First-principles data

BaP3 [C2/m, No. 12]
functional: DFT (r2SCAN)
mean atomic volume: 25.0 Å3/atom

CuLaBaS3 [Pnma, No. 62]
functional: r2SCAN+rVV10
mean atomic volume: 23.5 Å3/atom

GaZn2PN4 [I-4, No. 82]
functional: hybrid DFT (HSE06)
mean atomic volume: 10.6 Å3/atom

Ir4Ge5 [P-4c2, No. 116]
functional: DFT (r2SCAN)
mean atomic volume: 16.2 Å3/atom